a 5-atom Zn cluster on α-cristobalite SiO2(101) with 2.4 OSiMe3 and 2.4 OH per nm² (lowest heaped or upright form) was studied in r²SCAN+rVV10 (remark: an atom lies within the surface), where its smallest Zn-Zn separation within the cluster equals 2.55 angstrom, its min. distance to a surface hydrogen atom equals 2.78 angstrom, its overall charge state of the cluster from Bader charge analysis equals 0.12 e, its μ_spin(cluster), Hirshfeld equals 0.0 μB and its adhesion energy relative to the free cluster frozen in its supported geometry (positive = bound) equals 0.63 eV.